Relaxed structures from a DFT study of these cases:
- interstitial B in V2AlC (P63/mmc)
- a neutral Al vacancy in V2AlC (P63/mmc)
- B trapped at a vacancy of Al in V2AlC (P63/mmc)
- a neutral C vacancy in V2AlC (P63/mmc)
- B trapped at a vacancy of C in V2AlC (P63/mmc)
- a neutral V vacancy in V2AlC (P63/mmc)
- B trapped at a vacancy of V in V2AlC (P63/mmc)
- B migration by the interstitial mechanism in V2AlC (P63/mmc)

They can include metastable forms, forms that only their symmetry keeps from distorting, and reference structures, such as a clean host or a free molecule. Many lattices were held, and may come from another functional. Learned potentials proposed many of the starting structures, and made any amorphous part.

A supercell (32 Al, 1 B, 32 C and 64 V atoms), relaxed in r2SCAN:
129
Lattice="11.5519 0 0 5.776 10.0042 0 0 0 13.1198" pbc="T T T"
C 8.663 0.001 0.012
C 5.776 5.002 0.012
C 11.55 5.002 0.013
C 14.439 5.011 0.038
C 13.002 7.499 0.038
C 15.876 7.499 0.039
V 2.89 1.657 1.096
V 5.764 1.661 1.109
V 8.664 1.673 1.13
V 11.565 1.661 1.109
V 4.339 4.157 1.14
V 7.224 4.167 1.13
V 10.104 4.167 1.129
V 12.992 4.157 1.141
V 5.79 6.671 1.139
V 8.665 6.685 1.109
V 11.54 6.672 1.14
V 7.231 9.178 1.095
V 10.099 9.179 1.096
V 12.989 9.183 1.14
V 15.892 9.183 1.139
V 14.44 6.67 1.159
Al 1.452 0.831 3.281
Al 4.327 0.831 3.281
Al 7.21 0.847 3.281
Al 10.116 0.846 3.281
Al 2.89 3.314 3.281
Al 5.782 3.321 3.281
Al 8.663 3.335 3.281
Al 11.547 3.322 3.281
Al 4.347 5.827 3.28
Al 7.234 5.838 3.281
Al 10.094 5.839 3.281
Al 12.981 5.828 3.28
Al 5.795 8.348 3.281
Al 8.665 8.346 3.281
Al 11.534 8.35 3.281
Al 14.44 8.355 3.28
V 8.664 1.673 5.432
V 4.339 4.157 5.421
V 7.224 4.167 5.432
V 10.104 4.167 5.433
V 12.992 4.158 5.421
V 5.79 6.671 5.422
V 11.54 6.672 5.421
V 14.44 6.67 5.402
V 12.989 9.183 5.421
V 15.892 9.183 5.422
V 2.89 1.658 5.465
V 5.764 1.661 5.453
V 11.566 1.661 5.454
V 8.665 6.686 5.454
V 7.23 9.177 5.466
V 10.1 9.178 5.465
C 8.663 0.001 6.55
C 5.776 5.002 6.55
C 11.55 5.002 6.548
C 14.439 5.011 6.524
C 13.002 7.499 6.524
C 15.876 7.499 6.523
C 0.012 0.001 6.589
C 2.888 0.001 6.602
C 5.763 0.001 6.589
C 1.448 2.49 6.589
C 4.326 2.49 6.589
C 7.216 2.499 6.568
C 10.11 2.499 6.567
C 8.663 5.006 6.567
C 7.226 7.514 6.589
C 10.1 7.513 6.589
V 7.219 0.825 7.693
V 10.106 0.826 7.693
V 5.768 3.339 7.693
V 8.661 3.334 7.694
V 11.555 3.34 7.694
V 2.885 3.374 7.665
V 4.324 5.838 7.666
V 7.212 5.839 7.693
V 10.113 5.837 7.694
V 12.998 5.837 7.668
V 5.74 8.317 7.663
V 11.583 8.316 7.665
V 14.437 8.329 7.666
V 1.476 0.814 7.797
V 4.294 0.813 7.799
V 8.662 8.376 7.797
B 2.887 0 9.78
Al 5.862 1.718 9.841
Al 8.662 1.67 9.841
Al 11.464 1.719 9.841
Al 2.883 2.047 9.843
Al 4.353 4.236 9.841
Al 7.221 4.167 9.841
Al 10.104 4.167 9.841
Al 12.967 4.237 9.841
Al 5.727 6.613 9.841
Al 8.664 6.569 9.841
Al 11.596 6.611 9.841
Al 14.437 6.668 9.841
Al 6.889 8.98 9.843
Al 10.434 8.977 9.843
Al 13.064 9.156 9.841
Al 15.81 9.157 9.841
V 1.473 0.815 11.887
V 4.297 0.814 11.885
V 8.662 8.373 11.886
V 7.22 0.826 11.988
V 10.105 0.826 11.988
V 5.768 3.339 11.988
V 8.661 3.334 11.988
V 11.555 3.34 11.987
V 2.885 3.373 12.016
V 4.324 5.838 12.016
V 7.212 5.838 11.988
V 10.113 5.836 11.987
V 12.998 5.837 12.014
V 5.741 8.317 12.018
V 11.582 8.316 12.016
V 14.437 8.329 12.016
C 0.012 0.002 13.093
C 2.888 0.001 13.075
C 5.763 0.002 13.092
C 1.448 2.489 13.093
C 4.327 2.49 13.092
C 7.216 2.499 13.114
C 10.11 2.499 13.114
C 8.663 5.006 13.114
C 7.227 7.513 13.093
C 10.099 7.513 13.093

A supercell (32 Al, 1 B, 32 C and 64 V atoms), relaxed in r2SCAN:
129
Lattice="11.5519 0 0 5.776 10.0042 0 0 0 13.1198" pbc="T T T"
C 8.663 0.002 0.012
C 5.776 5.002 0.012
C 11.55 5.002 0.013
C 14.439 5.011 0.035
C 13.002 7.499 0.035
C 15.876 7.499 0.036
V 2.89 1.656 1.099
V 5.767 1.663 1.113
V 8.665 1.673 1.131
V 11.563 1.662 1.113
V 4.338 4.158 1.14
V 7.224 4.168 1.131
V 10.105 4.168 1.13
V 12.992 4.158 1.139
V 5.79 6.672 1.139
V 8.665 6.683 1.112
V 11.541 6.673 1.139
V 7.231 9.178 1.098
V 10.099 9.179 1.098
V 12.989 9.183 1.139
V 15.892 9.183 1.138
V 14.441 6.671 1.157
Al 1.452 0.832 3.28
Al 4.328 0.832 3.281
Al 7.212 0.846 3.282
Al 10.116 0.846 3.281
Al 2.89 3.317 3.28
Al 5.782 3.323 3.281
Al 8.664 3.335 3.281
Al 11.547 3.324 3.281
Al 4.346 5.829 3.279
Al 7.234 5.838 3.281
Al 10.095 5.839 3.281
Al 12.983 5.829 3.279
Al 5.793 8.347 3.28
Al 8.666 8.345 3.28
Al 11.537 8.349 3.28
Al 14.44 8.354 3.279
V 8.664 1.673 5.432
V 4.338 4.16 5.42
V 7.224 4.167 5.432
V 10.104 4.167 5.433
V 12.992 4.16 5.419
V 5.788 6.671 5.421
V 11.542 6.671 5.419
V 14.44 6.671 5.403
V 12.991 9.181 5.42
V 15.89 9.181 5.421
V 2.89 1.662 5.459
V 5.764 1.661 5.452
V 11.566 1.661 5.453
V 8.665 6.686 5.453
V 7.227 9.175 5.46
V 10.104 9.176 5.459
C 8.663 0.001 6.55
C 5.776 5.002 6.55
C 11.551 5.002 6.548
C 14.439 5.01 6.526
C 13.002 7.5 6.526
C 15.877 7.5 6.524
C 0.01 -0.001 6.584
C 2.888 0.001 6.584
C 5.766 -0.001 6.585
C 1.449 2.494 6.584
C 4.325 2.494 6.585
C 7.216 2.499 6.568
C 10.111 2.499 6.567
C 8.663 5.007 6.567
C 7.224 7.513 6.584
C 10.104 7.513 6.584
V 7.219 0.825 7.692
V 10.107 0.826 7.692
V 5.767 3.339 7.692
V 8.662 3.334 7.693
V 11.556 3.34 7.693
V 2.885 3.375 7.665
V 4.324 5.838 7.667
V 7.212 5.84 7.692
V 10.114 5.838 7.693
V 12.997 5.837 7.67
V 5.74 8.317 7.663
V 11.584 8.316 7.665
V 14.438 8.33 7.667
V 1.477 0.815 7.788
V 4.294 0.813 7.79
V 8.663 8.376 7.788
B 2.885 0 9.56
Al 5.86 1.716 9.84
Al 8.662 1.67 9.84
Al 11.466 1.718 9.84
Al 4.352 4.232 9.84
Al 7.221 4.167 9.84
Al 10.105 4.167 9.84
Al 12.968 4.233 9.84
Al 5.73 6.616 9.84
Al 8.665 6.571 9.84
Al 11.593 6.614 9.84
Al 14.437 6.668 9.841
Al 13.061 9.158 9.84
Al 15.814 9.158 9.84
Al 2.884 2.031 9.851
Al 6.901 8.987 9.852
Al 10.42 8.987 9.851
V 1.465 0.82 11.901
V 4.307 0.82 11.901
V 8.662 8.364 11.902
V 7.221 0.827 11.989
V 10.104 0.828 11.989
V 5.77 3.34 11.989
V 8.662 3.334 11.988
V 11.553 3.341 11.988
V 2.885 3.368 12.015
V 4.325 5.838 12.015
V 7.212 5.836 11.988
V 10.113 5.835 11.988
V 12.997 5.837 12.013
V 5.745 8.32 12.016
V 11.578 8.319 12.014
V 14.438 8.331 12.015
C 0.011 0.004 13.096
C 2.888 0.001 13.073
C 5.764 0.004 13.095
C 1.446 2.49 13.096
C 4.328 2.49 13.096
C 7.217 2.5 13.115
C 10.11 2.5 13.116
C 8.663 5.005 13.116
C 7.228 7.512 13.096
C 10.099 7.512 13.096

A supercell (31 Al, 1 B, 32 C and 64 V atoms), relaxed in r2SCAN:
128
Lattice="11.5519 0 0 5.776 10.0042 0 0 0 13.1198" pbc="T T T"
C 0.002 0.002 0.032
C 2.884 0.002 0.032
C 5.775 0.001 0.001
C 8.664 0.001 0.001
C 1.443 2.497 0.032
C 4.318 2.493 0.031
C 7.22 2.5 0.011
C 10.12 2.493 0.03
C 2.888 5 0.001
C 5.775 5.002 0.011
C 8.664 5.002 0.012
C 11.55 5.001 0.001
C 4.333 7.503 0.001
C 7.219 7.518 0.03
C 10.106 7.503 0.001
V 5.772 1.664 1.141
V 8.67 1.663 1.141
V 4.326 4.167 1.141
V 7.221 4.169 1.139
V 10.115 4.166 1.142
V 12.996 4.181 1.135
V 5.775 6.677 1.141
V 8.666 6.677 1.142
V 11.554 6.671 1.129
V 14.438 6.671 1.128
V 10.119 9.165 1.135
V 12.997 9.168 1.128
V 15.874 9.165 1.134
V 2.853 1.647 1.198
V 11.587 1.648 1.198
V 7.22 9.212 1.198
B 1.428 0.829 3.283
Al 4.305 0.816 3.28
Al 7.221 0.828 3.28
Al 10.14 0.816 3.281
Al 2.859 3.32 3.28
Al 5.772 3.333 3.28
Al 8.671 3.332 3.28
Al 11.586 3.32 3.281
Al 4.327 5.84 3.28
Al 7.221 5.843 3.28
Al 10.115 5.84 3.28
Al 12.997 5.843 3.28
Al 11.559 8.334 3.28
Al 14.435 8.334 3.28
Al 5.776 8.373 3.28
Al 8.668 8.374 3.28
V 2.853 1.647 5.362
V 11.587 1.648 5.362
V 5.772 1.663 5.42
V 8.669 1.664 5.42
V 4.326 4.167 5.42
V 7.221 4.169 5.422
V 10.115 4.167 5.419
V 12.996 4.181 5.426
V 5.775 6.676 5.42
V 8.665 6.677 5.419
V 11.554 6.671 5.432
V 14.438 6.671 5.432
V 7.22 9.211 5.362
V 10.119 9.165 5.426
V 12.996 9.168 5.432
V 15.874 9.165 5.426
C 0.002 0.002 6.529
C 2.884 0.002 6.528
C 1.443 2.497 6.528
C 4.318 2.493 6.53
C 7.219 2.5 6.549
C 10.12 2.494 6.53
C 5.774 5.002 6.549
C 8.664 5.003 6.549
C 7.219 7.518 6.53
C 5.775 0.001 6.56
C 8.664 0.001 6.559
C 2.888 5.001 6.56
C 11.55 5.001 6.559
C 4.333 7.503 6.559
C 10.106 7.503 6.559
C 12.995 7.503 6.567
V 1.442 0.833 7.667
V 4.319 0.838 7.671
V 7.218 0.836 7.686
V 10.117 0.838 7.671
V 2.885 3.321 7.671
V 5.77 3.331 7.678
V 8.667 3.331 7.678
V 11.551 3.322 7.671
V 4.333 5.833 7.686
V 7.218 5.84 7.679
V 10.103 5.833 7.686
V 12.994 5.831 7.693
V 5.784 8.343 7.671
V 8.652 8.343 7.671
V 11.547 8.338 7.693
V 14.441 8.338 7.693
Al 2.88 1.663 9.84
Al 5.766 1.666 9.84
Al 8.669 1.666 9.84
Al 11.554 1.663 9.84
Al 4.325 4.161 9.84
Al 7.217 4.167 9.84
Al 10.109 4.161 9.84
Al 12.993 4.155 9.84
Al 5.777 6.675 9.84
Al 8.658 6.675 9.84
Al 11.546 6.667 9.84
Al 14.44 6.667 9.84
Al 7.217 9.175 9.84
Al 10.094 9.175 9.84
Al 12.993 9.173 9.84
Al 15.892 9.176 9.84
V 1.442 0.833 12.013
V 4.319 0.838 12.009
V 7.218 0.836 11.994
V 10.117 0.838 12.009
V 2.885 3.322 12.01
V 5.77 3.331 12.002
V 8.667 3.331 12.002
V 11.551 3.322 12.009
V 4.333 5.833 11.994
V 7.218 5.84 12.002
V 10.103 5.833 11.995
V 12.994 5.831 11.988
V 5.784 8.343 12.009
V 8.652 8.343 12.009
V 11.547 8.338 11.988
V 14.442 8.338 11.987
C 12.995 7.503 13.113

A supercell (32 Al, 1 B, 31 C and 64 V atoms), relaxed in r2SCAN:
128
Lattice="11.5519 0 0 5.776 10.0042 0 0 0 13.1198" pbc="T T T"
B 0 0 -0.001
C 5.776 0 -0.001
C 1.446 2.505 -0.001
C 4.334 2.503 0
C 7.219 2.503 0
C 10.106 2.505 -0.001
C 2.889 5.003 -0.001
C 5.777 5.001 0
C 8.664 5.003 -0.001
C 7.223 7.5 -0.001
V 2.888 1.667 1.129
V 5.778 1.669 1.131
V 8.667 1.667 1.129
V 11.552 1.704 1.147
V 4.334 4.17 1.131
V 7.221 4.169 1.131
V 10.108 4.176 1.13
V 12.999 4.177 1.13
V 5.777 6.672 1.129
V 8.671 6.665 1.13
V 11.553 6.67 1.132
V 14.436 6.665 1.13
V 7.252 9.153 1.148
V 10.117 9.17 1.13
V 12.99 9.169 1.13
V 15.853 9.153 1.148
Al 1.447 0.836 3.28
Al 4.332 0.833 3.279
Al 7.225 0.833 3.279
Al 10.11 0.835 3.28
Al 2.888 3.336 3.279
Al 5.778 3.336 3.279
Al 8.669 3.335 3.279
Al 11.554 3.346 3.285
Al 4.334 5.84 3.279
Al 7.223 5.84 3.279
Al 10.111 5.838 3.281
Al 12.998 5.838 3.281
Al 5.778 8.338 3.28
Al 8.675 8.334 3.285
Al 11.554 8.338 3.281
Al 14.434 8.334 3.285
V 2.889 1.669 5.429
V 5.777 1.668 5.427
V 8.665 1.669 5.429
V 11.553 1.669 5.427
V 4.333 4.17 5.427
V 7.221 4.17 5.427
V 10.109 4.17 5.43
V 12.997 4.17 5.43
V 5.777 6.67 5.429
V 8.666 6.67 5.43
V 11.553 6.67 5.431
V 14.441 6.67 5.43
V 7.222 9.171 5.427
V 10.11 9.171 5.43
V 12.996 9.171 5.43
V 15.885 9.171 5.427
C 0 0.001 6.559
C 2.888 0.001 6.559
C 5.776 0.001 6.559
C 8.665 0.001 6.559
C 1.444 2.501 6.559
C 4.333 2.502 6.557
C 7.22 2.502 6.557
C 10.108 2.501 6.559
C 2.888 5.003 6.559
C 5.776 5.002 6.557
C 8.664 5.003 6.558
C 11.552 5.003 6.56
C 4.332 7.504 6.559
C 7.22 7.504 6.559
C 10.109 7.503 6.56
C 12.996 7.503 6.56
V 1.444 0.834 7.69
V 4.332 0.834 7.687
V 7.218 0.834 7.687
V 10.107 0.834 7.69
V 2.888 3.335 7.687
V 5.775 3.335 7.686
V 8.662 3.335 7.687
V 11.551 3.335 7.688
V 4.331 5.835 7.687
V 7.22 5.835 7.687
V 10.107 5.835 7.69
V 12.995 5.836 7.691
V 5.775 8.336 7.69
V 8.663 8.337 7.688
V 11.551 8.337 7.691
V 14.439 8.337 7.689
Al 2.895 1.672 9.833
Al 5.774 1.667 9.836
Al 8.654 1.671 9.832
Al 11.551 1.667 9.837
Al 4.331 4.167 9.836
Al 7.218 4.168 9.836
Al 10.106 4.165 9.838
Al 12.995 4.165 9.838
Al 5.774 6.659 9.832
Al 8.659 6.67 9.839
Al 11.55 6.669 9.838
Al 14.441 6.67 9.839
Al 7.219 9.17 9.837
Al 10.104 9.172 9.838
Al 12.996 9.172 9.839
Al 15.882 9.17 9.838
V 4.339 0.836 11.987
V 7.211 0.836 11.988
V 1.475 0.852 11.969
V 10.077 0.852 11.969
V 2.893 3.34 11.987
V 5.776 3.335 11.985
V 8.658 3.34 11.988
V 11.552 3.333 11.988
V 4.33 5.828 11.988
V 7.221 5.829 11.988
V 10.108 5.836 11.986
V 12.995 5.835 11.986
V 5.777 8.3 11.97
V 8.662 8.338 11.988
V 11.551 8.336 11.986
V 14.441 8.338 11.988
C 2.892 0.001 13.118
C 8.66 0.001 13.118
C 11.552 5.004 13.117
C 4.331 7.5 13.118
C 10.11 7.503 13.117
C 12.995 7.503 13.117

A supercell (32 Al, 1 B, 32 C and 63 V atoms), relaxed in r2SCAN:
128
Lattice="11.5519 0 0 5.776 10.0042 0 0 0 13.1198" pbc="T T T"
C 0.003 0.002 0.006
C 5.773 0.002 0.008
C 8.663 0.001 0.004
C 2.887 0.073 0.034
C 1.507 2.464 0.034
C 4.267 2.464 0.036
C 7.212 2.499 0.004
C 10.116 2.499 0.006
C 2.888 4.999 0.007
C 5.77 4.996 0.005
C 8.664 5.002 0.001
C 11.558 4.996 0.005
C 4.332 7.503 0.004
C 7.222 7.511 0.007
C 10.105 7.511 0.005
C 12.994 7.502 0.003
B 2.886 1.666 0.285
V 5.763 1.671 1.131
V 8.664 1.672 1.131
V 11.569 1.669 1.132
V 4.327 4.155 1.131
V 7.221 4.169 1.129
V 10.108 4.17 1.13
V 13.002 4.153 1.132
V 5.78 6.667 1.132
V 8.665 6.67 1.13
V 11.549 6.668 1.131
V 14.44 6.672 1.132
V 7.23 9.185 1.132
V 10.098 9.184 1.132
V 12.998 9.169 1.132
V 15.883 9.17 1.134
Al 1.462 0.845 3.286
Al 4.315 0.844 3.283
Al 7.221 0.838 3.282
Al 10.11 0.839 3.282
Al 2.888 3.316 3.284
Al 5.762 3.326 3.274
Al 8.665 3.336 3.28
Al 11.57 3.327 3.274
Al 4.336 5.834 3.282
Al 7.221 5.836 3.28
Al 10.109 5.837 3.28
Al 12.995 5.835 3.282
Al 5.781 8.336 3.283
Al 11.55 8.337 3.282
Al 14.441 8.337 3.279
Al 8.666 8.357 3.274
V 2.888 1.667 5.405
V 5.784 1.667 5.435
V 8.664 1.667 5.432
V 11.545 1.668 5.437
V 4.336 4.176 5.435
V 7.217 4.167 5.429
V 10.111 4.167 5.429
V 12.993 4.176 5.436
V 5.776 6.67 5.432
V 8.664 6.673 5.429
V 11.553 6.67 5.433
V 14.44 6.67 5.427
V 7.216 9.165 5.437
V 10.112 9.165 5.436
V 12.996 9.171 5.427
V 15.885 9.171 5.427
C 2.888 0.001 6.553
C 5.777 -0.001 6.561
C 1.445 2.501 6.553
C 4.331 2.501 6.552
C 7.222 2.502 6.563
C 10.105 2.502 6.563
C 5.777 5.003 6.563
C 8.663 5.002 6.559
C 11.55 5.003 6.563
C 14.44 5.004 6.56
C 7.219 7.501 6.563
C 10.108 7.501 6.563
C 12.997 7.504 6.558
C 15.882 7.504 6.558
C 14.439 10.003 6.558
C 17.325 10.003 6.561
V 1.444 0.834 7.685
V 4.33 0.834 7.684
V 7.22 0.832 7.691
V 10.105 0.831 7.691
V 2.887 3.333 7.684
V 5.775 3.335 7.69
V 8.663 3.335 7.693
V 11.55 3.335 7.69
V 4.33 5.837 7.691
V 7.22 5.835 7.693
V 10.105 5.835 7.693
V 12.995 5.837 7.691
V 5.772 8.336 7.691
V 8.663 8.335 7.69
V 11.553 8.336 7.691
V 14.439 8.336 7.689
Al 2.886 1.667 9.821
Al 5.781 1.668 9.831
Al 8.662 1.661 9.843
Al 11.542 1.668 9.831
Al 4.335 4.173 9.831
Al 7.214 4.165 9.849
Al 10.109 4.166 9.85
Al 12.989 4.172 9.83
Al 5.77 6.671 9.843
Al 11.554 6.671 9.843
Al 14.438 6.668 9.841
Al 7.216 9.162 9.831
Al 10.108 9.163 9.83
Al 12.994 9.169 9.841
Al 15.881 9.169 9.841
Al 8.662 6.672 9.85
V 1.414 0.816 11.945
V 4.36 0.816 11.948
V 2.887 3.368 11.948
V 7.215 0.834 11.996
V 10.11 0.834 11.997
V 5.74 3.315 11.994
V 8.663 3.329 11.995
V 11.585 3.314 11.993
V 4.33 5.832 11.996
V 7.214 5.838 11.995
V 10.112 5.838 11.993
V 12.995 5.831 11.995
V 5.777 8.339 11.997
V 11.548 8.339 11.994
V 14.438 8.336 11.995
V 8.662 8.376 11.992

A supercell (32 Al, 1 B, 32 C and 63 V atoms), relaxed in r2SCAN:
128
Lattice="11.5519 0 0 5.776 10.0042 0 0 0 13.1198" pbc="T T T"
C 0.007 0.003 0.001
C 5.768 0.003 0.001
C 4.348 2.519 0.012
C 7.221 2.505 0.005
C 10.105 2.505 0.006
C 12.98 2.518 0.014
C 2.887 5.001 0.024
C 5.766 4.999 0.029
C 8.664 4.999 0.012
C 11.561 4.999 0.029
C 4.333 7.505 0.002
C 7.218 7.494 0.007
C 10.109 7.495 0.007
C 12.992 7.504 0.001
V 5.761 1.671 1.126
V 8.664 1.67 1.13
V 11.568 1.67 1.129
V 7.218 4.167 1.144
V 10.113 4.167 1.144
V 5.771 6.668 1.14
V 8.665 6.664 1.138
V 11.557 6.668 1.14
V 14.44 6.688 1.133
V 7.236 9.179 1.125
V 10.092 9.178 1.125
V 12.996 9.174 1.129
V 15.884 9.175 1.131
Al 2.888 1.686 1.213
V 4.293 4.148 1.183
V 13.035 4.148 1.186
Al 1.439 0.846 3.322
Al 4.339 0.845 3.319
Al 7.23 0.835 3.279
Al 10.1 0.835 3.28
Al 5.744 3.308 3.277
Al 8.665 3.333 3.281
Al 11.588 3.308 3.278
Al 4.31 5.829 3.28
Al 7.214 5.834 3.28
Al 10.115 5.833 3.28
Al 13.02 5.83 3.28
Al 5.776 8.342 3.279
Al 8.665 8.34 3.277
Al 11.555 8.343 3.279
Al 14.441 8.343 3.279
B 2.877 3.647 3.401
V 2.888 1.702 5.371
V 5.788 1.666 5.43
V 8.664 1.667 5.432
V 11.54 1.665 5.432
V 4.292 4.161 5.365
V 7.209 4.165 5.418
V 10.119 4.165 5.419
V 13.036 4.161 5.365
V 5.765 6.669 5.42
V 8.664 6.672 5.424
V 11.564 6.667 5.42
V 14.44 6.689 5.43
V 7.216 9.168 5.432
V 10.112 9.168 5.431
V 12.997 9.175 5.431
V 15.883 9.175 5.43
C 2.887 0.015 6.534
C 1.447 2.507 6.528
C 4.327 2.506 6.527
C 5.763 4.999 6.534
C 8.663 5.001 6.545
C 11.564 4.999 6.535
C 14.439 5.006 6.538
C 0 0.001 6.562
C 5.774 0.001 6.562
C 8.663 0.002 6.566
C 7.219 2.505 6.56
C 10.107 2.504 6.56
C 7.218 7.502 6.555
C 10.108 7.502 6.554
C 12.995 7.505 6.561
C 15.883 7.506 6.561
V 1.451 0.843 7.674
V 4.322 0.843 7.673
V 7.216 0.837 7.693
V 10.108 0.837 7.694
V 2.886 3.339 7.668
V 5.763 3.341 7.672
V 8.662 3.338 7.684
V 11.561 3.341 7.673
V 4.331 5.827 7.675
V 7.214 5.832 7.676
V 10.111 5.832 7.677
V 12.994 5.828 7.676
V 5.774 8.336 7.689
V 8.662 8.341 7.684
V 11.55 8.336 7.688
V 14.438 8.337 7.694
Al 2.886 1.676 9.832
Al 5.767 1.676 9.839
Al 8.661 1.67 9.842
Al 11.556 1.676 9.839
Al 4.327 4.167 9.84
Al 7.215 4.168 9.836
Al 10.108 4.168 9.837
Al 12.996 4.167 9.84
Al 5.772 6.663 9.841
Al 8.662 6.659 9.835
Al 11.551 6.663 9.841
Al 14.438 6.661 9.842
Al 7.221 9.176 9.839
Al 10.103 9.177 9.838
Al 12.991 9.171 9.842
Al 15.884 9.171 9.842
V 1.456 0.845 11.996
V 4.317 0.845 11.996
V 7.211 0.838 11.993
V 10.114 0.838 11.994
V 2.886 3.329 12.008
V 5.775 3.346 12
V 8.663 3.338 11.995
V 11.551 3.346 12.001
V 4.33 5.823 12.009
V 7.215 5.829 12.001
V 10.111 5.828 11.999
V 12.995 5.823 12.009
V 5.779 8.338 11.996
V 8.664 8.322 11.984
V 11.545 8.338 11.995
V 14.438 8.338 11.99
C 8.663 0.004 13.118
C 8.663 9.979 13.11
